SrCa2AsBr3 [P4/mmm] | DFT-PBEsol (remark: doubtful) | mean electronic relative permittivity: 5.237 | long-wavelength refractive index (mean over directions): 2.288